| Crystal | Symmetry | Case | Theory | Remark | Result | observed |
|---|---|---|---|---|---|---|
| MgSn3Zn4O8 | Pm | S substituting for O (site 8 of 8), 1 in 16 | HSE06+D3(BJ) | - | calculated widest gap near the Fermi level 2.220 eV; calculated gap between filled and empty levels 2.220 eV | - |
| GeBi2Te4 | C2/m, No. 12 | - | r²SCAN+rVV10 | - | calculated band gap 0.8 eV | GeBi2Te4 (R-3m): band gap = 0.2 eV (0 K) |
| MgCo5Ga4 | P4/mmm | - | DFT-PBEsol | - | calculated band gap 0.0 eV | - |
| UAuCu4 | F-43m, No. 216 | neutral Cu-on-U antisite (Cu_U), 24-atom host supercell | DFT-HSE06 | not the ground state; doubtful: the cells may be in different spin or electronic states, so their differences needn't come from the stated change | density of states within about 0.4 eV of the Fermi level 0.353 states/eV per atom; spin polarisation near the Fermi level 3.21 %; net spin moment of the cell 6.856 μB; largest spin moment on one atom 1.970 μB | - |
| KBiSeTe(11-20) surface | R3m, No. 160 | 8.7 Å thick | GAM | - | electron affinity 2.9 eV | - |
| TaWS4 | Pmmn, No. 59 | isolated sheet, 2-layer | r²SCAN+D3(BJ) | - | cleavage energy 0.5 J/m2 | - |
| Nb8Ir | I4/mmm | (100) surface, 4.8 Å film | DFT-PBEsol | - | density of states within about 0.2 eV of the Fermi level 1.065 states/eV per atom | - |
| WTi2VO8(100) surface | Cmmm, No. 65 | 9.8 Å thick | DFT-r2SCAN | not the ground state | largest spin moment on one atom 1.944 μB | - |
| Rb3K3Cd6AsP5 | P31m, No. 157 | - | DFT-HSE06 | - | formation energy -0.4 eV/atom | - |
| ordered MoS0.5Se0.5Te | - | isolated sheet | DFT-r2SCAN | doubtful | ionization potential 5.4 eV | - |
| BaIn3Bi(100) surface | I4mm, No. 107 | 4.9 Å thick | HISS | doubtful: it includes the strain energy of another functional's geometry | surface energy 0.4 J/m2 | - |
| TaNb2WS8 | Imm2, No. 44 | neutral vacant Nb site (Va_Nb), 24-atom host supercell | rVV10 | - | density of states within about 0.4 eV of the Fermi level 0.513 states/eV per atom | - |